First-principles data

Within r2SCAN+rVV10, Rb₂Te₂ in #55 is found to have a computed Kane energy parameter of the lowest vertical band-to-band transition of 0.00 eV.

BaZnSbH in #156 was studied in r2SCAN, where its computed Kane energy parameter of the lowest vertical band-to-band transition equals 10.64 eV and its computed offset of the absorption edge above Eg equals 0.27 eV.

Within r2SCAN+rVV10, petzite Ag₃AuTe₂ is found to have a computed Kane energy parameter of the lowest vertical band-to-band transition of 0.00 eV.

Within r2SCAN+rVV10, CsSn2Br5 in I4/mcm is found to have a computed Kane energy parameter of the lowest vertical band-to-band transition of 2.14 eV.